Calculations on Al5RuNi4 (P4/mmm) with DFT (r2SCAN) yield a reflectance (450 nm) of 43 %, a reflectance (550 nm) of 45 %, a reflectance (633 nm) of 44 % and a reflectance (650 nm) of 45 %.

Calculations on BiPd3Sb2 (Cmcm) with DFT (r2SCAN) yield a reflectance (450 nm) of 58 %, a reflectance (550 nm) of 69 %, a reflectance (633 nm) of 75 % and a reflectance (650 nm) of 77 %.

With DFT (r2SCAN), we obtain for Ga5RuHf (P4/mmm) a reflectance (450 nm) of 44 %, a reflectance (550 nm) of 47 %, a reflectance (633 nm) of 52 % and a reflectance (650 nm) of 52 %.

Calculations on PdRh8La3 (R-3m) with DFT (r2SCAN) yield a reflectance (450 nm) of 57 %, a reflectance (550 nm) of 63 %, a reflectance (633 nm) of 66 % and a reflectance (650 nm) of 67 %.

With DFT (r2SCAN), we obtain for InZnCuTi (Pmmm) a reflectance (450 nm) of 43 %, a reflectance (550 nm) of 39 %, a reflectance (633 nm) of 47 % and a reflectance (650 nm) of 49 %.

With DFT (r2SCAN), we obtain for Zr3HfSc2N6 (C2/m) a reflectance (450 nm) of 7 %, a reflectance (550 nm) of 85 %, a reflectance (633 nm) of 90 % and a reflectance (650 nm) of 90 %.

With DFT (r2SCAN), we obtain for Zn3Ni2Ca (P6/mmm) a reflectance (450 nm) of 50 %, a reflectance (550 nm) of 54 %, a reflectance (633 nm) of 59 % and a reflectance (650 nm) of 60 %.

Calculations on LaCu4AsP2 (P4/nmm) with DFT (r2SCAN) yield a reflectance (450 nm) of 52 %, a reflectance (550 nm) of 51 %, a reflectance (633 nm) of 49 % and a reflectance (650 nm) of 49 %.

Calculations on NiFeP6 (C2/m) with DFT (r2SCAN) yield a reflectance (450 nm) of 49 %, a reflectance (550 nm) of 47 %, a reflectance (633 nm) of 49 % and a reflectance (650 nm) of 48 %.

With DFT (r2SCAN), we obtain for MnRh2Ir (I4/mmm) a reflectance (450 nm) of 69 %, a reflectance (550 nm) of 68 %, a reflectance (633 nm) of 70 % and a reflectance (650 nm) of 70 %.

With DFT (r2SCAN), we obtain for AuIr2CoLa6 (R3) a reflectance (450 nm) of 46 %, a reflectance (550 nm) of 49 %, a reflectance (633 nm) of 53 % and a reflectance (650 nm) of 54 %.

Calculations on PtPd6Ta (I4/mmm) with DFT (r2SCAN) yield a reflectance (450 nm) of 60 %, a reflectance (550 nm) of 62 %, a reflectance (633 nm) of 66 % and a reflectance (650 nm) of 67 %.

Calculations on Sc2LaTe4 (Cmcm) with r2SCAN+rVV10 yield a reflectance (450 nm) of 39 %, a reflectance (550 nm) of 35 %, a reflectance (633 nm) of 31 % and a reflectance (650 nm) of 30 %.

Calculations on RhNiBa2 (R3m) with r2SCAN+rVV10 yield a reflectance (450 nm) of 47 %, a reflectance (550 nm) of 45 %, a reflectance (633 nm) of 42 % and a reflectance (650 nm) of 43 %.

Calculations on Zn2LaSi2 (P4/mmm) with DFT (r2SCAN) yield a reflectance (450 nm) of 58 %, a reflectance (550 nm) of 58 %, a reflectance (633 nm) of 56 % and a reflectance (650 nm) of 56 %.

With DFT (r2SCAN), we obtain for Ga3CuNi4 (P4/mmm) a reflectance (450 nm) of 49 %, a reflectance (550 nm) of 49 %, a reflectance (633 nm) of 57 % and a reflectance (650 nm) of 57 %.

Calculations on Sr5Ge2Si (I4/mcm) with DFT (r2SCAN) yield a reflectance (450 nm) of 51 %, a reflectance (550 nm) of 47 %, a reflectance (633 nm) of 40 % and a reflectance (650 nm) of 39 %.

Calculations on Al5Cu6Y (Fddd) with DFT (r2SCAN) yield a reflectance (450 nm) of 58 %, a reflectance (550 nm) of 59 %, a reflectance (633 nm) of 58 % and a reflectance (650 nm) of 59 %.

Calculations on IrCoTaMg (F-43m) with DFT (r2SCAN) yield a reflectance (450 nm) of 51 %, a reflectance (550 nm) of 48 %, a reflectance (633 nm) of 49 % and a reflectance (650 nm) of 48 %.

Calculations on Al2Pd3Y3 (P6_3/mcm) with DFT (r2SCAN) yield a reflectance (450 nm) of 43 %, a reflectance (550 nm) of 54 %, a reflectance (633 nm) of 56 % and a reflectance (650 nm) of 56 %.

Calculations on La2Ir7 (R-3m) with DFT (r2SCAN) yield a reflectance (450 nm) of 59 %, a reflectance (550 nm) of 65 %, a reflectance (633 nm) of 65 % and a reflectance (650 nm) of 65 %.

Calculations on AlPtTi2 (F-43m) with DFT (r2SCAN) yield a reflectance (450 nm) of 59 %, a reflectance (550 nm) of 55 %, a reflectance (633 nm) of 52 % and a reflectance (650 nm) of 51 %.

Calculations on Ag2Pd4Sr (I4/mmm) with DFT (r2SCAN) yield a reflectance (450 nm) of 42 %, a reflectance (550 nm) of 46 %, a reflectance (633 nm) of 50 % and a reflectance (650 nm) of 50 %.

Calculations on Cu2AsSe4 (P-42m) with DFT (r2SCAN) yield a reflectance (450 nm) of 26 %, a reflectance (550 nm) of 22 %, a reflectance (633 nm) of 26 % and a reflectance (650 nm) of 26 %.

With DFT (r2SCAN), we obtain for HfNiIrIn (F-43m) a reflectance (450 nm) of 45 %, a reflectance (550 nm) of 37 %, a reflectance (633 nm) of 43 % and a reflectance (650 nm) of 44 %.

Calculations on Cu5Au4Zn (C2/m) with DFT (r2SCAN) yield a reflectance (450 nm) of 49 %, a reflectance (550 nm) of 63 %, a reflectance (633 nm) of 76 % and a reflectance (650 nm) of 80 %.

With DFT (r2SCAN), we obtain for Sn2Ga5In4 (P2/m) a reflectance (450 nm) of 84 %, a reflectance (550 nm) of 85 %, a reflectance (633 nm) of 86 % and a reflectance (650 nm) of 86 %.

With DFT (r2SCAN), we obtain for Ti3GeN2 (P6_3/mmc) a reflectance (450 nm) of 51 %, a reflectance (550 nm) of 64 %, a reflectance (633 nm) of 69 % and a reflectance (650 nm) of 70 %.

Calculations on Sc2CrAuC (P4/mmm) with DFT (r2SCAN) yield a reflectance (450 nm) of 39 %, a reflectance (550 nm) of 42 %, a reflectance (633 nm) of 45 % and a reflectance (650 nm) of 46 %.

With DFT (r2SCAN), we obtain for AlCr2W (Fm-3m) a reflectance (450 nm) of 60 %, a reflectance (550 nm) of 49 %, a reflectance (633 nm) of 48 % and a reflectance (650 nm) of 48 %.

With DFT (r2SCAN), we obtain for Ga4Cu3IrLa2 (P-4m2) a reflectance (450 nm) of 49 %, a reflectance (550 nm) of 57 %, a reflectance (633 nm) of 62 % and a reflectance (650 nm) of 63 %.

With DFT (r2SCAN), we obtain for Fe2CoAl (Immm) a reflectance (450 nm) of 50 %, a reflectance (550 nm) of 49 %, a reflectance (633 nm) of 51 % and a reflectance (650 nm) of 51 %.